Simulation summary

Pt2CuB (Pnma), (101) surface by r²SCAN → surface energy σ 1.49 J m⁻²